Calculated properties

At the WC level, C15 HfV2 in Fd-3m shows a N(E) within ~0.2 eV of E_F of 2.163 states/eV per atom.